## Na3K2CsBr6 [C2/m, no. 12]
r2SCAN+rVV10 results
electron effective mass along a direction 5° from [10−1]: 0.36 mₑ
electron effective mass perpendicular to that direction: 0.37 mₑ

## PuTl2KCl6 [P2_1/c, no. 14]
r2SCAN+U results
Vzz(K): 0.78 ×10²¹ V/m²
asymmetry parameter of the electric field gradient at K: 0.72
absolute value of eQV_zz/h at the potassium nucleus: 1.14 MHz
highest ν_NQR(K): 0.619 MHz
Vzz(Tl): 4.54 ×10²¹ V/m²
asymmetry parameter of the electric field gradient at Tl: 0.49

## Zn3O(SO4)2 [P21/m]
GW (G0W0@r2SCAN) results
calculated VBM–CBM gap: 6.84 eV

## InPd5 [P-62m, no. 189]
DFT-r2SCAN results
imaginary part of the interband dielectric function at 0.5 eV: 70
imaginary part of the interband dielectric function at 0.75 eV: 52
imaginary part of the interband dielectric function at 1 eV: 45
imaginary part of the interband dielectric function at 1.25 eV: 36
imaginary part of the interband dielectric function at 1.5 eV: 25
imaginary part of the interband dielectric function at 2 eV: 18

## AlTl2F5 [Cmcm, no. 63]
DFT-HSE06 results
calculated electronic band gap Eg with SOC included: 4.78 eV

## SrZn2Ga5 [Immm]
DFT-r2SCAN results
imaginary part of the interband dielectric function at 3 eV: 14
imaginary part of the interband dielectric function at 5 eV: 3.9

## NiPdB2O6 [R-3, no. 148]
r2SCAN+U results
formation energy per atom: -1.77 eV/atom

## Fr2Sb3 [Fmmm, no. 69]
r2SCAN+rVV10 results
average atomic basin volume of francium from Bader analysis: 47.8 Å³
average atomic basin volume of antimony from Bader analysis: 49.2 Å³

## C18H26N6O10 [P-1, no. 2]
r2SCAN+rVV10 results
V/N: 8.3 Å³ per atom

## CuCd2As2O8 [P-1, no. 2]
r2SCAN+U results
Vzz(As): -3.87 ×10²¹ V/m²
asymmetry parameter of the electric field gradient at As: 0.67
absolute value of eQV_zz/h at the arsenic nucleus: 29.1 MHz
highest ν_NQR(As): 15.6 MHz

## CePbLi2Br8 [P-1, no. 2]
r2SCAN+rVV10 results
energy above the hull (EAH): 42 meV/atom
atomisation energy per atom: 3.41 eV/atom
ρ: 4.40 g/cm3
ΔEf with SOC: -1.510 eV/atom

## CuBa2Tl2O6 [I4/mmm, no. 139]
r2SCAN+U results
number of electrons in occupied 3d states per Cu atom: 9.2
occupied Cu 3d band centre relative to the VBM: -3.95 eV
number of electrons in occupied 2p states per O atom: 5.0
occupied O 2p band centre relative to the VBM: -3.15 eV

## NaCs2AsBr6 [Fm-3m, no. 225]
r2SCAN+rVV10 results
energy separation between the two highest valence bands: 0.21 eV

## GaRh2LaSi [I4mm, no. 107]
DFT-r2SCAN results
distance between the nearest rhodium and silicon atoms: 2.37 angstrom
distance between the nearest rhodium and gallium atoms: 2.50 angstrom
distance between the nearest lanthanum and gallium atoms: 3.25 angstrom

## MnP4O11 [P2_1/c, no. 14]
DFT-HSE06 results
calculated VBM–CBM gap: 5.28 eV

## Th3MoN6 [Cmc21]
DFT-r2SCAN results
distance between the nearest molybdenum and nitrogen atoms: 1.85 angstrom
distance between the nearest thorium and nitrogen atoms: 2.30 angstrom